Computed values

alpha-ZrI2 [P21/m]; vdW-DF3-opt2; E_f -0.93 eV atom⁻¹; vs observed: ZrI2 (phase not stated): formation enthalpy -62 kcal/mol (298 K)